First-principles data

- cubic indium monophosphide (F-43m, cubic), lithium interstitial at the P-core Lomer edge dislocation, Burgers vector 1/2⟨110⟩, line along ⟨110⟩, glide plane (001), core structure: 5/7 ring, one defect per 16.7 Å of line: HSE06 on r²SCAN geometries (remark: not checked against measurements; the crystal between the cell's cores is strongly sheared) most stable charge state at the dislocation core with the Fermi level at mid-gap 1 e, most stable charge state in the bulk with the Fermi level at mid-gap 1 e
- hexagonal aluminium nitride (P6_3mc, hexagonal), Cr_Al at an (a+c)-type threading mixed dislocation, slip vector 1/3⟨11-23⟩, slip plane (1-100), line sense [0001], minimum-energy core found, single defect in a cell 10.0 Å long along the line: HSE06 on r²SCAN geometries (remark: not checked against measurements) most stable charge state at the dislocation core with the Fermi level at mid-gap 0.00 e, most stable charge state in the bulk with the Fermi level at mid-gap 0.00 e, charge transition level ε(+1/0) at the dislocation core, relative to the bulk VBM 1.77 eV, charge transition level ε(0/-1) at the dislocation core, relative to the bulk VBM 3.27 eV, bulk defect level (+2/+1) above Ev 0.12 eV, bulk defect level (+1/0) above Ev 2.47 eV